Simulation summary

r2SCAN meta-GGA run on Ge at the Σ19 (116)[1-10] STGB in bcc Mo, one solute atom per 0.61 nm² (remark: only its sign was checked against measurements) finished: Rice-Wang change in the work of separation per solute atom (negative if embrittling) (solute at its most stable site on either fracture surface) = -0.89 eV, change in the work of separation per area (solute at its most stable site on either fracture surface) = -0.23 J/m²